Al(CH3)F(ads) on Ni2Al3(10-11) with Al termination
functional: rev-vdW-DF2
minimum Al(ads)-Al(surf) bond distance: 2.69 angstrom
shortest F-Al distance (adsorbate F, surface Al): 1.84 angstrom
d_Al–C of the adsorbed species: 1.96 angstrom
d_C–H of the adsorbed species: 1.10 angstrom
d_Al–F of the adsorbed species: 1.90 angstrom